Computed values

We ran r²SCAN on Y6Mg23As in Fm-3m, cubic and found that its reflectance (450 nm) is 71 %, its reflectance (550 nm) is 66 %, its reflectance (633 nm) is 66 % and its reflectance (650 nm) is 65 %.

When Y3Rh9Zn3Si2 in P-62m, hexagonal is calculated with r²SCAN, the reflectance (450 nm) is 47 %, the reflectance (550 nm) is 54 %, the reflectance (633 nm) is 55 % and the reflectance (650 nm) is 55 %.

When LaSn in Cmcm, orthorhombic is calculated with r²SCAN, the reflectance (450 nm) is 44 %, the reflectance (550 nm) is 44 %, the reflectance (633 nm) is 46 % and the reflectance (650 nm) is 46 %.

When CuGaO2 in I-42d is calculated with r²SCAN, the reflectance (450 nm) is 10 %, the reflectance (550 nm) is 10 %, the reflectance (633 nm) is 10 % and the reflectance (650 nm) is 10 %.

We ran r²SCAN on Sr5Au3 in I4/mcm, tetragonal and found that its reflectance (450 nm) is 67 %, its reflectance (550 nm) is 71 %, its reflectance (633 nm) is 71 % and its reflectance (650 nm) is 71 %.

When MgPd2Al in P4/mmm, tetragonal is calculated with r²SCAN, the reflectance (450 nm) is 32 %, the reflectance (550 nm) is 59 %, the reflectance (633 nm) is 80 % and the reflectance (650 nm) is 83 %.

We ran r²SCAN on VW6Mo in P4/mmm, tetragonal and found that its reflectance (450 nm) is 52 %, its reflectance (550 nm) is 54 %, its reflectance (633 nm) is 57 % and its reflectance (650 nm) is 58 %.

When LaMg2Zn4 in I4/mmm, tetragonal is calculated with r²SCAN, the reflectance (450 nm) is 70 %, the reflectance (550 nm) is 75 %, the reflectance (633 nm) is 73 % and the reflectance (650 nm) is 72 %.

When Eu2Ge in Pnma, orthorhombic is calculated with r²SCAN, the reflectance (450 nm) is 46 %, the reflectance (550 nm) is 46 %, the reflectance (633 nm) is 43 % and the reflectance (650 nm) is 43 %.

When GdGa in Cmcm, orthorhombic is calculated with r²SCAN, the reflectance (450 nm) is 41 %, the reflectance (550 nm) is 40 %, the reflectance (633 nm) is 44 % and the reflectance (650 nm) is 45 %.

We ran r²SCAN on Nb2VC2 in C2/m, monoclinic and found that its reflectance (450 nm) is 49 %, its reflectance (550 nm) is 49 %, its reflectance (633 nm) is 52 % and its reflectance (650 nm) is 52 %.

When Pd8Al2Ge in C2/m, monoclinic is calculated with r²SCAN, the reflectance (450 nm) is 50 %, the reflectance (550 nm) is 55 %, the reflectance (633 nm) is 58 % and the reflectance (650 nm) is 58 %.

We ran r²SCAN on La2Ni3ZnGe4 in P-4m2, tetragonal and found that its reflectance (450 nm) is 43 %, its reflectance (550 nm) is 44 %, its reflectance (633 nm) is 44 % and its reflectance (650 nm) is 44 %.

When La2IrZnC in P4/mmm is calculated with r²SCAN, the reflectance (450 nm) is 46 %, the reflectance (550 nm) is 55 %, the reflectance (633 nm) is 59 % and the reflectance (650 nm) is 60 %.

We ran r²SCAN on Mg4InSn3 in Pmmm, orthorhombic and found that its reflectance (450 nm) is 74 %, its reflectance (550 nm) is 79 %, its reflectance (633 nm) is 73 % and its reflectance (650 nm) is 69 %.

When Zn2In2Sn in P4/mbm, tetragonal is calculated with r²SCAN, the reflectance (450 nm) is 88 %, the reflectance (550 nm) is 88 %, the reflectance (633 nm) is 88 % and the reflectance (650 nm) is 88 %.

We ran r²SCAN on ZrIrP in Pnma, orthorhombic and found that its reflectance (450 nm) is 49 %, its reflectance (550 nm) is 53 %, its reflectance (633 nm) is 56 % and its reflectance (650 nm) is 57 %.

When MgPd3Al3 in R-3m, rhombohedral is calculated with r²SCAN, the reflectance (450 nm) is 36 %, the reflectance (550 nm) is 61 %, the reflectance (633 nm) is 82 % and the reflectance (650 nm) is 83 %.

When Ca2Ni3ZnGe4 in P-4m2 is calculated with r²SCAN, the reflectance (450 nm) is 36 %, the reflectance (550 nm) is 51 %, the reflectance (633 nm) is 57 % and the reflectance (650 nm) is 58 %.

When Y3Au4Ge4 in Immm, orthorhombic is calculated with r²SCAN, the reflectance (450 nm) is 51 %, the reflectance (550 nm) is 51 %, the reflectance (633 nm) is 50 % and the reflectance (650 nm) is 49 %.

When AlGe in Cmc2_1, orthorhombic is calculated with r²SCAN, the reflectance (450 nm) is 47 %, the reflectance (550 nm) is 45 %, the reflectance (633 nm) is 52 % and the reflectance (650 nm) is 53 %.

We ran r²SCAN on PdAu3Zn2 in C2/m, monoclinic and found that its reflectance (450 nm) is 57 %, its reflectance (550 nm) is 66 %, its reflectance (633 nm) is 74 % and its reflectance (650 nm) is 75 %.

We ran r²SCAN on Nb2GaC in R3m, rhombohedral and found that its reflectance (450 nm) is 47 %, its reflectance (550 nm) is 50 %, its reflectance (633 nm) is 50 % and its reflectance (650 nm) is 50 %.

When La2Cu2SnSi in P-6m2, hexagonal is calculated with r²SCAN, the reflectance (450 nm) is 40 %, the reflectance (550 nm) is 41 %, the reflectance (633 nm) is 46 % and the reflectance (650 nm) is 48 %.